reactant complex of the gas-phase oxidative addition Ru(cymene) + HCl → RuH(cymene)Cl, triplet; cymene: p-cymene | ωB97X-D3(BJ) | Hirshfeld fragment charge (first reactant): -0.14 e | sum of atomic spin populations over the first reactant: 1.92